First-principles data

compound & system & functional & remark & result \\
\hline
aminated m-HfO2(001) (3.8 μ-NH2 and 3.8 μ-OH per nm²) & reaction N-H* + Ru(EtCp)2 → N-Ru(EtCp)* + EtCpH (Ru(EtCp)2 = bis(ethylcyclopentadienyl)ruthenium), 1.06 nm² cell & optB88-vdW//r2SCAN+rVV10 & r2SCAN+rVV10 missed its lab check on barriers; crowded by its periodic images; the slab has a lower form & activation energy E_a referenced to the adsorbed state 2.49 eV \\
bare TiN(100) & reaction RuO4 → RuO4* (between the inhibitors) at a full inhibitor layer of 1-hexyne (bound by BuCCH → C6H9* + ½ H2; 5.6 per nm²), 1.78 nm² cell & rev-vdW-DF2//r2SCAN+rVV10 & not checked against measurements; its electronic state is in doubt; the adsorbed precursor is ionized, so this holds only at about one per cell; the inhibitors move aside, over an unknown barrier; the top may be a constrained point on the way into the layer & activation energy E_a referenced to the adsorbed state 0.35 eV \\
Ru(0001), with a quarter layer of O in hcp hollows (2×2) & reaction C3H9Si* → CH3* + C2H6Si* at a full inhibitor layer of (dimethylamino)trimethylsilane (bound by SiMe3(NMe2) → SiC3H9* + C2H6N*; 1.1 per nm²), 1.76 nm² cell & optB88-vdW//r2SCAN+rVV10 & r2SCAN+rVV10 missed its lab check on layers' densities and losses & E_a 1.17 eV \\
Si(100)-2×1 fully covered by H–Si–Si–NH2 dimers with the same orientation along the row & reaction Si-H* + HfCl4 → Si-HfCl3* + HCl, 1.18 nm² cell & r2SCAN+rVV10 & this method missed its lab check on barriers & activation energy E_a referenced to the adsorbed state 2.34 eV; transition-state energy referenced to the reactants at infinite separation 0.51 eV \\
beta-Si3N4 (0001) with 6.0 OH and 6.0 NH groups per nm² & reaction N-H* + Mo(PhEt)2 → N-Mo(PhEt)(PhEt·H)* (Mo(PhEt)2 = bis(ethylbenzene)molybdenum), 1.50 nm² cell & optB88-vdW//r2SCAN+rVV10 & r2SCAN+rVV10 missed its lab check on barriers; a lower path may exist; a structure isn't fully relaxed; its electronic state is in doubt; the slab has a lower form & activation energy E_a referenced to the adsorbed state 4.77 eV; transition-state energy referenced to the reactants at infinite separation 3.67 eV \\
methylated amorphous SiO2 (a model of SiOCH), with 2.8 Si-CH3 and 1.4 OH per nm², carrying the product of O-H* + Mo(MeCp)(CO)2(NO) → O-Mo(CO)2(NO)* + MeCpH & reaction Mo(CO)2(NO)* + H2 → MoH(CO)2(NO)* + H* (with that H on an atom that held the fragment), 1.45 nm² cell & r2SCAN+rVV10 & not checked against measurements; one patch of a glass that a learned potential made; the slab may have a lower form & activation energy E_a referenced to the adsorbed state 0.89 eV; transition-state energy referenced to the reactants at infinite separation 0.84 eV; final-state energy with products adsorbed, relative to reactants at infinite separation 0.67 eV \\
bare Cu(100) & reaction HfCp(NMe2)3 → C11H22HfN3* + H* (by C-H scission; HfCp(NMe2)3 = (cyclopentadienyl)tris(dimethylamido)hafnium), 1.01 nm² cell & optB88-vdW//r2SCAN+rVV10 & r2SCAN+rVV10 missed its lab check on barriers; crowded by its periodic images; the adsorbed molecule has a nearly broken bond & activation energy E_a referenced to the adsorbed state 1.27 eV \\